Simulation summary

Si18As12Te70 glass; r²SCAN+D3 (remark: a learned potential made the glass); calculated gap without tail states: 1.126 eV
Ge28Si15Se34.2Te22.8 glass; r²SCAN+D3 (remark: a learned potential made the glass); calculated gap without tail states: 1.439 eV
amorphous Ge39Ga13Se48; r²SCAN+D3 (remark: a learned potential made the glass); calculated gap without tail states: 1.511 eV
amorphous Ge27As15Se31.3Te26.7; hybrid DFT (HSE06) (remark: a learned potential made the glass); calculated gap without tail states: 1.653 eV
amorphous Sb19Ge18Se53.5Te9.4; hybrid DFT (HSE06) (remark: a learned potential made the glass); calculated gap without tail states: 2.024 eV
Sb11Ge8Te69.7Se11.3 glass; hybrid DFT (HSE06) (remark: a learned potential made the glass); calculated gap without tail states: 1.235 eV
Ge24As19Si13Se34.3Te9.7 glass; hybrid DFT (HSE06) (remark: a learned potential made the glass); calculated gap without tail states: 1.833 eV
As40Si7Se32.3Te20.7 glass; hybrid DFT (HSE06) (remark: a learned potential made the glass); calculated gap without tail states: 1.877 eV
Ge26Sb10As6Se33.6Te24.4 glass; r²SCAN+D3 (remark: a learned potential made the glass); calculated gap without tail states: 1.216 eV
amorphous As33Si16Ge5Te46; hybrid DFT (HSE06) (remark: a learned potential made the glass); calculated gap without tail states: 1.514 eV
As38Ge13Te49 glass; hybrid DFT (HSE06) (remark: a learned potential made the glass); calculated gap without tail states: 1.401 eV
Si16Te84 glass; hybrid DFT (HSE06) (remark: a learned potential made the glass); calculated gap without tail states: 1.408 eV
Ge34Si14Sb9Se43 glass; r²SCAN+D3 (remark: a learned potential made the glass); calculated gap without tail states: 1.473 eV
Ge35Sb7Te31.9S26.1 glass; hybrid DFT (HSE06) (remark: a learned potential made the glass); calculated gap without tail states: 1.577 eV
As22Si19S59 glass; hybrid DFT (HSE06) (remark: a learned potential made the glass); calculated gap without tail states: 3.219 eV
amorphous As16Ge11Si7Te66; hybrid DFT (HSE06) (remark: a learned potential made the glass); calculated gap without tail states: 1.473 eV
As17Ge5Te78 glass; r²SCAN+D3 (remark: a learned potential made the glass); calculated gap without tail states: 0.966 eV
Ge31Si7S62 glass; hybrid DFT (HSE06) (remark: a learned potential made the glass); calculated gap without tail states: 2.848 eV
Ge17Sb5Te61.6Se16.4 glass; hybrid DFT (HSE06) (remark: a learned potential made the glass); calculated gap without tail states: 1.400 eV
Ga13Ge11Te76 glass; r²SCAN+D3 (remark: a learned potential made the glass); calculated gap without tail states: 0.913 eV
Ge21S79 glass; hybrid DFT (HSE06) (remark: a learned potential made the glass); calculated gap without tail states: 3.200 eV
amorphous Ge26As22Te33.8Se18.2; hybrid DFT (HSE06) (remark: a learned potential made the glass); calculated gap without tail states: 1.474 eV
Ge37Ga13Se41.5S8.5 glass; hybrid DFT (HSE06) (remark: a learned potential made the glass); calculated gap without tail states: 1.928 eV
Ge24Se76 glass; hybrid DFT (HSE06) (remark: a learned potential made the glass); calculated gap without tail states: 2.441 eV
amorphous As27Ge12Sb5Se56; r²SCAN+D3 (remark: a learned potential made the glass); calculated gap without tail states: 1.643 eV
Ge38Se38.4Te23.6 glass; hybrid DFT (HSE06) (remark: a learned potential made the glass); calculated gap without tail states: 1.635 eV
Ge30As12Te33.6Se24.4 glass; hybrid DFT (HSE06) (remark: a learned potential made the glass); calculated gap without tail states: 1.538 eV
Ge15Si14Sb9Se37.8S24.2 glass; hybrid DFT (HSE06) (remark: a learned potential made the glass); calculated gap without tail states: 2.601 eV
amorphous As33Ge13Te54; hybrid DFT (HSE06) (remark: a learned potential made the glass); calculated gap without tail states: 1.365 eV
Ge30Si8Te46.5Se15.5 glass; hybrid DFT (HSE06) (remark: a learned potential made the glass); calculated gap without tail states: 1.384 eV
amorphous Ge30Se70; hybrid DFT (HSE06) (remark: a learned potential made the glass); calculated gap without tail states: 2.403 eV
Ge36Si9Se55 glass; hybrid DFT (HSE06) (remark: a learned potential made the glass); calculated gap without tail states: 2.142 eV